Q: What does HSE06+SOC give for hole transport in ordered Ba0.75Ca0.25Se (Cmmm)?
A: The Seebeck coefficient at 300 K and a carrier concentration of 1e+18 cm⁻³ is 512 uV/K, the Seebeck coefficient at 300 K and a carrier concentration of 1e+19 cm⁻³ is 317 uV/K, the Seebeck coefficient at 300 K and a carrier concentration of 1e+20 cm⁻³ is 142 uV/K and the Seebeck coefficient at 300 K and a carrier concentration of 1e+21 cm⁻³ is 57 uV/K.

Task: estimate the HSE06+SOC result for electrons in Ag2CdSiTe3S (Cm).
Answer: Seebeck coefficient at 300 K and a carrier concentration of 1e+18 cm⁻³ -256 uV/K, Seebeck coefficient at 300 K and a carrier concentration of 1e+19 cm⁻³ -96 uV/K and Seebeck coefficient at 300 K and a carrier concentration of 1e+20 cm⁻³ -47 uV/K

Task: estimate the HSE06+SOC result for holes in chalcopyrite MgSnAs2 (I-42d).
Answer: Seebeck coefficient at 300 K and a carrier concentration of 1e+18 cm⁻³ 436 uV/K, Seebeck coefficient at 300 K and a carrier concentration of 1e+19 cm⁻³ 257 uV/K, Seebeck coefficient at 300 K and a carrier concentration of 1e+20 cm⁻³ 122 uV/K and Seebeck coefficient at 300 K and a carrier concentration of 1e+21 cm⁻³ 44 uV/K

Q: What does r²SCAN+SOC give for conduction electrons in Cu2HgS3SnTe (Cm) (remark: The undoped crystal's own electrons and holes change the coefficient by 10 μV/K or more up to 10¹⁸ per cm³ at 300 K, up to 10¹⁹ at 600 K and up to 10²⁰ at 900 K, and the second set's often at heavier doping and lower temperature too. Those values hang on the gap, and on giving electrons and holes the same relaxation time. r2SCAN usually makes a gap too narrow. HSE06 gives these bands a gap of 0.51 eV)?
A: The Seebeck coefficient at 300 K and a carrier concentration of 1e+18 cm⁻³ is -70 uV/K, the Seebeck coefficient at 300 K and a carrier concentration of 1e+19 cm⁻³ is -83 uV/K and the Seebeck coefficient at 300 K and a carrier concentration of 1e+20 cm⁻³ is -45 uV/K.

Task: estimate the r²SCAN+SOC result for electrons in InAlO3 (Pnma).
Answer: Seebeck coefficient at 300 K and a carrier concentration of 1e+18 cm⁻³ -340 uV/K, Seebeck coefficient at 300 K and a carrier concentration of 1e+19 cm⁻³ -157 uV/K and Seebeck coefficient at 300 K and a carrier concentration of 1e+20 cm⁻³ -44 uV/K

Q: What does HSE06+SOC give for conduction electrons in SSe2 (C2)?
A: The Seebeck coefficient at 300 K and a carrier concentration of 1e+18 cm⁻³ is -488 uV/K, the Seebeck coefficient at 300 K and a carrier concentration of 1e+19 cm⁻³ is -296 uV/K, the Seebeck coefficient at 300 K and a carrier concentration of 1e+20 cm⁻³ is -135 uV/K and the Seebeck coefficient at 300 K and a carrier concentration of 1e+21 cm⁻³ is -57 uV/K.

Task: estimate the HSE06+SOC result for hole transport in MgGeF6 (magnesium hexafluorogermanate) (R-3) (remark: The holes are so heavy that they may hop rather than move in bands, which the calculation assumes).
Answer: Seebeck coefficient at 300 K and a carrier concentration of 1e+18 cm⁻³ 869 uV/K, Seebeck coefficient at 300 K and a carrier concentration of 1e+19 cm⁻³ 670 uV/K, Seebeck coefficient at 300 K and a carrier concentration of 1e+20 cm⁻³ 472 uV/K and Seebeck coefficient at 300 K and a carrier concentration of 1e+21 cm⁻³ 276 uV/K

Task: estimate the r²SCAN+SOC result for hole transport in CdP2 (cadmium diphosphide) (I4122) (remark: The undoped crystal's own electrons and holes change the coefficient by 10 μV/K or more up to 10¹⁸ per cm³ at 900 K, and the second set's often at heavier doping and lower temperature too. Those values hang on the gap, and on giving electrons and holes the same relaxation time. r2SCAN usually makes a gap too narrow. HSE06 gives these bands a gap of 1.36 eV).
Answer: Seebeck coefficient at 300 K and a carrier concentration of 1e+18 cm⁻³ 491 uV/K, Seebeck coefficient at 300 K and a carrier concentration of 1e+19 cm⁻³ 296 uV/K, Seebeck coefficient at 300 K and a carrier concentration of 1e+20 cm⁻³ 124 uV/K and Seebeck coefficient at 300 K and a carrier concentration of 1e+21 cm⁻³ 29 uV/K

Q: What does HSE06+SOC give for hole transport in Ag2CdSSe3Sn (Cm)?
A: The Seebeck coefficient at 300 K and a carrier concentration of 1e+18 cm⁻³ is 450 uV/K, the Seebeck coefficient at 300 K and a carrier concentration of 1e+19 cm⁻³ is 261 uV/K, the Seebeck coefficient at 300 K and a carrier concentration of 1e+20 cm⁻³ is 120 uV/K and the Seebeck coefficient at 300 K and a carrier concentration of 1e+21 cm⁻³ is 64 uV/K.

Q: What does r²SCAN+SOC give for hole transport in CaNb2O6 (calcium metaniobate) (Pbam)?
A: The Seebeck coefficient at 300 K and a carrier concentration of 1e+18 cm⁻³ is 663 uV/K, the Seebeck coefficient at 300 K and a carrier concentration of 1e+19 cm⁻³ is 465 uV/K, the Seebeck coefficient at 300 K and a carrier concentration of 1e+20 cm⁻³ is 270 uV/K and the Seebeck coefficient at 300 K and a carrier concentration of 1e+21 cm⁻³ is 98 uV/K.

Q: What does r²SCAN+SOC give for electrons in Rb2C2O4 (Pbam)?
A: The Seebeck coefficient at 300 K and a carrier concentration of 1e+18 cm⁻³ is -554 uV/K, the Seebeck coefficient at 300 K and a carrier concentration of 1e+19 cm⁻³ is -357 uV/K, the Seebeck coefficient at 300 K and a carrier concentration of 1e+20 cm⁻³ is -172 uV/K and the Seebeck coefficient at 300 K and a carrier concentration of 1e+21 cm⁻³ is -56 uV/K.

Task: estimate the r²SCAN+SOC result for conduction electrons in BrCdS2Sb (C2/m).
Answer: Seebeck coefficient at 300 K and a carrier concentration of 1e+18 cm⁻³ -531 uV/K, Seebeck coefficient at 300 K and a carrier concentration of 1e+19 cm⁻³ -336 uV/K, Seebeck coefficient at 300 K and a carrier concentration of 1e+20 cm⁻³ -159 uV/K and Seebeck coefficient at 300 K and a carrier concentration of 1e+21 cm⁻³ -16 uV/K